First-principles data

* SiCl<sub>2</sub>* → SiCl* + Cl* on Rh(100): rev-vdW-DF2 (remark: the saddle is mainly another motion than the bond's breaking) r(Si···Cl) of the scissile bond in the transition structure 2.31 Å, magnitude of the TS imaginary frequency with the slab atoms held fixed 54 1/cm, Bader charge on the adsorbate in the transition state (net) 0.27 e, ZPE correction to the forward barrier -0.01 eV
* the reaction SiHCl3* → SiHCl2* + Cl* on Si-terminated tetragonal WSi2(112) precovered with 4.0 N(CH3)2 per nm², 1.24 nm² cell: rev-vdW-DF2 (remark: the barrier may be too low, as DFT didn't follow the whole path) r(Si···Cl) of the scissile bond in the transition structure 2.74 Å, magnitude of the TS imaginary frequency with the slab atoms held fixed 158 1/cm, Bader charge on the adsorbate in the transition state (net) -0.68 e, ZPE correction to the forward barrier -0.07 eV